Task: estimate the r2SCAN result for Ag4Mg3TeO8 (space group R-3m).
Answer: average volume per atom 12.8 Å3/atom

Task: estimate the r²SCAN+rVV10 result for Sr3Sn2Se5 (space group C2/m).
Answer: average volume per atom 29.2 Å3/atom